Calculated properties

Li4Mg3Bi (space group Im-3m, no. 229) by DFT-PBE -> heat of formation -0.20 eV per atom